Calculated properties

| formula | symmetry | method | calculated bandgap energy [eV] |
|---|---|---|---|
| BiPb2RbCl8 | P2/m | HSE06 hybrid DFT | 3.63 |